We ran r²SCAN+rVV10 on Ca3Al2As4 (Pnnm) and found that its hole mass in the heaviest direction is 0.71 mₑ, its holes' distance to the next band at their edge is 0.01 eV, its electrons' least distance to the next band, among the states near their edge is 0.02 eV, its holes' least distance to the next band, among the states near their edge is 0.00 eV, its distance from the electrons' edge to the other spin's is 0.00 eV and its distance from the holes' edge to the other spin's is 0.00 eV.
We ran a learned potential, at 300 K with vibrations, on a structure that the potential relaxed and DFT didn't on orthorhombic BeB2C2 (#59) and found that its volume at 300 K with vibrations by a learned potential is 7.82 Å³ per atom.
When orthorhombic SrLi2NF (#63) is calculated with r²SCAN+rVV10, the volume is 13.5 Å³ per atom.
When orthorhombic NiSrO2 (#63) is calculated with r²SCAN, the computed band gap is 0.75 eV.
We ran r²SCAN+rVV10 with independent particles and HSE06's gap, where absorption reaches 1 per μm on monoclinic Cu2SiS3 and found that its photon energy at which absorption reaches 1 per μm is 2.63 eV.
When tetragonal Zn3HgS4 (#121) is calculated with r²SCAN, the energy of formation is -0.78 eV per atom.
When rhombohedral TiHf2CS2 (#160) is calculated with r²SCAN, the energy above competing phases is 17 meV/atom and the states at Fermi level is 0.08 per eV per atom.
We ran r²SCAN on hexagonal AlCu2Mg (#194) and found that its volume is 14.7 Å³ per atom.
We ran anisotropic Eliashberg theory in PBEsol on hexagonal ZnLi2Ge (#194) and found that its superconducting temperature by anisotropic Eliashberg theory is 0.0 K.
When P2S (Imm2) is calculated with HSE, the computed least direct gap is 2.19 eV.
We ran r²SCAN on MnIrGa (I-4m2) and found that its width of the hyperbolic range of photon energy is 0.00 eV, its chroma C* is 4, its lightness L* is 81, its redness a* is -3, its yellowness b* is 2 and its least plasma energy over polarisations is 1.72 eV.
When Hf2Ta5Pd (P4/mmm) is calculated with linear response in PBEsol, the electron-phonon coupling λ is 0.74.